When ZrMo$_{2}$CN$_{2}$ [I4mm, #107] is calculated with PET-MAD-S 1.6 (machine-learned potential), the frequency of the lowest Γ-point optical mode (negative values denote imaginary frequencies) is -64.05 1/cm.
When CaZrPbO5 [P-1] (+1.2% uniaxial strain along [100]) is calculated with DFT (r2SCAN), the ΔE vs. the undeformed cell is 0.907 meV per atom and the uniaxial stress (tension positive) is 1.699 GPa.